| Compound | Space group | System | Method | Elastic-constant Debye temperature TD [K] |
|---|---|---|---|---|
| Ga7As4Sb3 | R3 | - | PBEsol | 293.8 |
| Co2WNb3Si4 | C2 | - | r2SCAN | 573.3 |
| MgCrMn2B4 | Pmmm | - | PBEsol | 844.6 |
| AlIn2P2As | Cm | at the lattice parameters of In2GaP2As | r2SCAN | 331.2 |